DFT results

formula & system & theory & remark & electric quadrupole coupling constant C_Q of the O-17 nucleus [MHz] \\
\hline
amorphous form of InGaZnO$_4$ & O atom (bonded to 1 In and 3 Zn at 1.93 to 2.33 Å), defect-free quenched configuration #5 & LAK on r2SCAN geometries & such values missed their lab check; a learned potential made the glass & 2.71 \\